crystal; method; remark; result
I41/amd YSi2(001) on Pm-3m CuAu3(100); r²SCAN+rVV10; -; "separation work 3.32 J m⁻²; shortest interatomic distance across the interface 2.41 angstrom; CPD -0.473 eV"
Pm-3m ZrIr3(100) on Fm-3m MgSe(100); r²SCAN+rVV10; this method failed a lab check: work of separation; separation work 1.92 J m⁻²
P-3m1 PdTe2(0001) on Fm-3m GeTe(111); r²SCAN+rVV10; this method failed a lab check: work of separation; separation work 0.625 J m⁻²
Pm-3m FeNi3(110) on Ia-3 Lu2O3(110); r²SCAN+rVV10; this method failed a lab check: work of separation; separation work 2.24 J m⁻²